Simulation summary

formula	symmetry	case	functional	remark	result
gaseous ZnEt2(OH2)	-	name: aquadiethylzinc	ωB97X-D3(BJ)	-	ZPE 4.172 eV
gas-phase dissociation PdH(acac)⁺ (rearranged) → PdH + acac⁺ (rearranged)	-	acac: acetylacetonato	ωB97M-V//ωB97X-D3(BJ)	not checked against measurements	reaction energy for dissociation at 0 K 4.23 eV
gaseous B2(OH)4	-	name: tetrahydroxydiboron	binary-encounter-Bethe (BEB) theory on Hartree-Fock orbitals with an ωB97M-V threshold	not checked against measurements	k<sub>iz</sub> (Maxwellian, T<sub>e</sub> = 2 eV) 7.9e-17 m³/s; k<sub>iz</sub> (Maxwellian, T<sub>e</sub> = 3 eV) 8.7e-16 m³/s; k<sub>iz</sub> (Maxwellian, T<sub>e</sub> = 5 eV) 7.5e-15 m³/s; k<sub>iz</sub> (Maxwellian, T<sub>e</sub> = 10 eV) 5e-14 m³/s
gaseous Ir(dmae)⁻	-	quartet, anion of: (2-dimethylaminoethoxo)iridium	ωB97X-D3(BJ)	a ground state's spin is unsure	ZPE 3.905 eV
sapphire (alumina)	-	O-site P, total magnetic moment 1 μB for q = 0 and 0 μB for q = -1	DD-r²SCAN	such values missed their lab check	vertical PL energy, conduction band electron captured by the defect at q = 0 3.40 eV; vertical optical transition energy for electron ionization at q = -1 5.87 eV; vertical transition energy for radiative hole capture, initial charge state -1 4.28 eV; vertical excitation energy from the VBM to the defect level, initial charge state 0 6.75 eV
zinc-blende ZnSe	F-43m	interstitial N	r2SCAN	the spin is unsure; a lower state may be missing	number of unpaired electrons in the +1 charge state 2; number of unpaired electrons in the 0 charge state 1; number of unpaired electrons in the -1 charge state 0.0; N site-projected magnetic moment inside the PAW augmentation sphere, defect charge +1 0.65 Bohr magnetons; N site-projected magnetic moment inside the PAW augmentation sphere, defect charge 0 0.51 Bohr magnetons
SrTiO<sub>3</sub> (perovskite, 4 f.u. cell, 1 La in place of Sr, 1 Al in place of Ti)	-	lowest arrangement found, (110) film at -2% biaxial strain, space group Pm, pseudocubic axes a ≤ b	LDA	the same calculation in r2SCAN+rVV10 missed its lab check; for one orientation of the dopants; the cell is polar, so this may be a frozen ferroelectric's response; r2SCAN+rVV10 missed a lab check of how strain shifts anatase's soft mode; omits the quantum motion that keeps real SrTiO3 non-polar	soft TO mode frequency for E ∥ a 149 cm^-1; polar soft-mode frequency ω<sub>SM</sub> along b 149 cm^-1; soft-mode frequency along the c axis 176 cm^-1; fractional soft-mode contribution to ε<sub>ion</sub> along a 0.15; relative contribution of the soft mode to the lattice dielectric constant along b 0.15; soft-mode dielectric strength normalised to the sum over all polar phonons (E ∥ c) 0.29
N<sub>2</sub>H<sub>4</sub>(ads) → NH<sub>2</sub>NH(ads) + H(ads) on acetylacetonate-covered Rh(111) (1.9 ligands/nm²)	-	1.57 nm² cell, acac: acetylacetonate	r²SCAN+rVV10//rev-vdW-DF2	the same calculation in rev-vdW-DF2 missed its lab check on clean surfaces' barriers; the barrier may be too high, as the path starts above the reactants' lowest state; the slab's lower magnetic state isn't used	activation energy (E<sub>a</sub>) relative to the adsorbed reactant state 1.42 eV; reverse activation barrier from the separately adsorbed products 1.29 eV